Simulation summary

## CuAu-ordered In₀.₅Ga₀.₅Sb
revTPSS results
excess enthalpy over a mechanical mixture of F4̄3m InSb and F4̄3m GaSb: 16.50 meV per atom